| Crystal | Symmetry | System | Theory | Remark | Result |
|---|---|---|---|---|---|
| m-hafnium oxide | - | Ba at the Hf position, total magnetic moment 1 μB for q = -1 and 0 μB for q = -2 | HISS | one charge is never the lowest (negative U); such values missed their lab check | spectral width of the emission at T = 0 K (e⁻ capture, initial q = -1) 0.59 eV |
| diamond cubic Si | Fd-3m | Te on Si's site next to a vacancy of Si, net spin 2 μB at charge 0 and 1 μB at charge -1 | HISS | the spin is unsure; such values missed their lab check | PL FWHM (0 K, hole capture, initial charge -1) 0.15 eV |